Pd-Au-Cu-Zn compound PdAu2Cu2Zn2, film, in (001) orientation,, about 12 Å thick (on the ordered crystal's own axes), with Ag for the outermost Au
functional: r2SCAN
remark: doubtful
density of states within about 0.2 eV of the Fermi level: 0.274 states/eV per atom

Ir-Cu compound IrCu, film, in (110) orientation,, about 8 Å thick ({110} on the underlying tetragonal axes)
functional: BEEF-vdW
density of states within about 0.2 eV of the Fermi level: 1.130 states/eV per atom

Cu-Zn-Al compound Cu2ZnAl2 (Pmmn)
functional: HSE06
density of states within about 0.2 eV of the Fermi level: 0.194 states/eV per atom

TaTe2 (P-6m2), sheet, 2 layers
functional: r2SCAN+D3(BJ)
density of states within about 0.2 eV of the Fermi level: 0.855 states/eV per atom

Mg-Pt-Ga compound MgPt3Ga3 (R-3), (10-11) surface plane, 11.0 Å film
functional: r2SCAN
density of states within about 0.2 eV of the Fermi level: 0.300 states/eV per atom

HfGe (Fm-3m), (001) surface, 21.5 Å film
functional: optB88-vdW
density of states within about 0.2 eV of the Fermi level: 0.188 states/eV per atom

La2SeSTe4 (Amm2), two-dimensional structure, 1 layer
functional: LDA
density of states within about 0.2 eV of the Fermi level: 0.181 states/eV per atom

Mg-Pd-Bi compound Mg2PdBi (P4/mmm), (110) surface plane, 9.3 Å film
functional: LDA
remark: doubtful
density of states within about 0.2 eV of the Fermi level: 0.520 states/eV per atom

Y-Ir-Ag compound Y4IrAg3 (P4/mmm), (110) surface plane, 9.9 Å film
functional: PBEsol
density of states within about 0.2 eV of the Fermi level: 0.770 states/eV per atom

vanadium rhodium antimonide VRhSb (F-43m), (110) surface plane, 10.6 Å film
functional: WC
density of states within about 0.2 eV of the Fermi level: 0.682 states/eV per atom
spin polarisation near the Fermi level: 80.50 %
largest spin moment on one atom: 1.668 μB

VCr5 (Cmmm), (010) surface, 12.0 Å film
functional: r2SCAN+rVV10
density of states within about 0.2 eV of the Fermi level: 0.702 states/eV per atom

barium strontium germanide BaSrGe3 (Cmcm), (001) surface plane, 8.4 Å film
functional: r2SCAN
density of states within about 0.2 eV of the Fermi level: 0.381 states/eV per atom

Ag-Cu compound Ag3Cu, film, in (110) orientation,, about 8 Å thick ({100} on the underlying cubic axes), with Zn for the outermost Ag
functional: PBEsol
remark: doubtful
density of states within about 0.2 eV of the Fermi level: 0.268 states/eV per atom

Ca-Pt-Ga compound CaPt2Ga2 (I4/mmm)
functional: r2SCAN+rVV10
density of states within about 0.2 eV of the Fermi level: 0.409 states/eV per atom

L12 TmAl3(111) surface, 7.2 Å film
functional: PBEsol
density of states within about 0.2 eV of the Fermi level: 2.555 states/eV per atom
spin polarisation near the Fermi level: -66.28 %
largest spin moment on one atom: 1.338 μB

Sr4Sb2N, film, in (100) orientation,, about 10 Å thick (on the ordered crystal's own axes), with P for the outermost Sb
functional: HSE06
density of states within about 0.2 eV of the Fermi level: 0.826 states/eV per atom

ScVB4 (P6/mmm)
functional: LDA
density of states within about 0.2 eV of the Fermi level: 0.206 states/eV per atom

rock-salt USb(001) surface, 9.1 Å film
functional: TM
density of states within about 0.2 eV of the Fermi level: 1.857 states/eV per atom
spin polarisation near the Fermi level: 78.87 %
largest spin moment on one atom: 2.488 μB

cesium platinum fluoride CsPtF6, film, in (11-20) orientation,, about 8 Å thick (on the ordered crystal's own axes), with Cl for the outermost F
functional: PBEsol
density of states within about 0.2 eV of the Fermi level: 0.742 states/eV per atom

Nb-Ru-Al compound NbRu6Al5 (Immm), (001) surface plane, 19.1 Å film
functional: r2SCAN
density of states within about 0.2 eV of the Fermi level: 0.677 states/eV per atom

NbWB (Cmcm), (001) surface, 4.7 Å film
functional: PBEsol
density of states within about 0.2 eV of the Fermi level: 0.486 states/eV per atom

Ti-Al compound TiAl12 (Im-3), (001) surface plane, 7.6 Å film
functional: MS1
density of states within about 0.2 eV of the Fermi level: 0.308 states/eV per atom

KAgF5 (C2/m), (100) surface, 12.7 Å film
functional: PBEsol
density of states within about 0.2 eV of the Fermi level: 0.074 states/eV per atom

magnesium gallium nitride Mg4Ga2N (I41/amd), (110) surface plane, 6.0 Å film
functional: HSE06
density of states within about 0.2 eV of the Fermi level: 0.294 states/eV per atom

titanium molybdenum germanide Ti2MoGe2 (P4/mbm), (101) surface plane, 12.3 Å film
functional: PBEsol
density of states within about 0.2 eV of the Fermi level: 0.652 states/eV per atom

La-Y-In compound LaY3In2, film, in (110) orientation,, about 9 Å thick ({10-10} on the underlying hexagonal axes)
functional: PBEsol
density of states within about 0.2 eV of the Fermi level: 1.051 states/eV per atom

Ta-Mn-Ru compound Ta2MnRu (P4/mmm), (110) surface plane, 6.5 Å film
functional: PBEsol
density of states within about 0.2 eV of the Fermi level: 0.845 states/eV per atom
largest spin moment on one atom: 0.000 μB

scandium titanium nitride Sc4TiN5 (I4/mmm), (110) surface plane, 8.8 Å film
functional: r2SCAN
density of states within about 0.2 eV of the Fermi level: 0.149 states/eV per atom

SrMgAg5 (I-4m2)
functional: r2SCAN
density of states within about 0.2 eV of the Fermi level: 0.368 states/eV per atom

Ti-Pd compound TiPd3 (I4/mmm), (100) surface plane, 5.8 Å film
functional: LDA
density of states within about 0.2 eV of the Fermi level: 0.907 states/eV per atom

In2Se (P-3m1)
functional: r2SCAN+rVV10
density of states within about 0.2 eV of the Fermi level: 0.287 states/eV per atom
mean Fermi velocity: 8.443 10⁵ m/s

Y-Ir-Au-In compound Y3IrAu2In3 (P-62m), (10-10) surface plane, 6.6 Å film
functional: LDA (VWN)
density of states within about 0.2 eV of the Fermi level: 0.980 states/eV per atom